DFT results

Task: estimate the PBEsol result for a neutral H interstitial in CrCo4 in C2/m (30-atom cell) (remark: doubtful: it relaxed to a cell whose proportions differ from the given one's by over 8%).
Answer: average DOS within approximately ±0.4 eV of the Fermi level 1.392 states/eV per atom, electron spin polarization in an energy window around EF -18.20 %, total magnetization of the cell 19.85 μB and maximum spin magnetic moment on a single atom 1.098 μB

Task: estimate the SOGGA result for Ta5Nb3C8 in P4/mmm.
Answer: average DOS within approximately ±0.4 eV of the Fermi level 0.326 states/eV per atom